Calculated properties

[HSE06] β-Ga2O3 (space group C2/m), In on Ga's site next to Mg on Ga's site, charge +1, spin 1, on the Ga site with 6 O at a mean 2.00 Å and the Ga site with 6 O at a mean 2.00 Å, about C1 symmetry, nucleus: Ga with 6 O at 1.92 to 2.12 Å, 2.12 Å from the atom with the most spin (remark: the isotropic part lacks core polarization): gallium-69 contact hyperfine constant = -18.8 MHz, b(⁶⁹Ga) (axial hf term, A∥ = a + 2b) = 0.17 MHz
[DD-PBE0 on HSE06 geometries] GaN, Os_Ga defect, charge +2, spin 1/2, about Cs symmetry, nucleus: Ga with 4 N at 1.93 to 2.03 Å, 3.27 Å from the atom with the most spin, mean of 2 alike (remark: the isotropic part lacks core polarization): gallium-69 contact hyperfine constant = 19.5 MHz, b(⁶⁹Ga) (axial hf term, A∥ = a + 2b) = 4.87 MHz